Simulation summary

DFT-PBEsol gives tetragonal Mg2HfIr2Au in P4/mmm a formation energy per atom of -0.67 eV per atom.
r2SCAN+U predicts that monoclinic Sr4V4O11 in Pm has a formation energy per atom of -2.87 eV per atom.
DFT-r2SCAN predicts that hexagonal In2Se3 (indium(III) selenide) in P6_3mc has a formation energy per atom of -0.66 eV per atom. As measured, In2Se3 (α) has a formation enthalpy of -344 kJ/mol (298.15 K, combustion calorimetry).
DFT-r2SCAN predicts that orthorhombic Pd2AgAu2 in Cmmm has a formation energy per atom of -0.12 eV per atom.
r2SCAN+rVV10 predicts that trigonal ThCu2P2 in P-3m1 has a formation energy per atom of -0.87 eV per atom.
DFT-r2SCAN gives cubic ordered K0.5Na0.5Au2 in F-43m a formation energy per atom of -0.36 eV per atom.
r2SCAN+rVV10 gives hexagonal Na3Nb3MoTe8 in P6_3/mmc a formation energy per atom of -0.67 eV per atom.
DFT-r2SCAN gives Cs3BaZrSbTe3 in P21/c a formation energy per atom of -1.23 eV per atom.
DFT-r2SCAN predicts that cubic Ba2ScIrO6 in Fm-3m has a formation energy per atom of -2.65 eV per atom.
DFT-r2SCAN predicts that tetragonal HfSn2O4 in P4_2/mbc has a formation energy per atom of -2.37 eV per atom.
r2SCAN+rVV10 predicts that orthorhombic WMoIrB2 in Imm2 has a formation energy per atom of -0.38 eV per atom.
DFT-r2SCAN gives rhombohedral TlO in R-3m a formation energy per atom of -0.71 eV per atom.
r2SCAN+rVV10 gives tetragonal BaCd2Zn2Se4S in P-4m2 a formation energy per atom of -1.08 eV per atom.
DFT-r2SCAN gives orthorhombic VMn3 in Immm a formation energy per atom of -0.10 eV per atom.
r2SCAN+rVV10 gives monoclinic KAlSn5 in C2 a formation energy per atom of -0.11 eV per atom.
DFT-r2SCAN gives AuIn5S8 in F-43m a formation energy per atom of -0.68 eV per atom.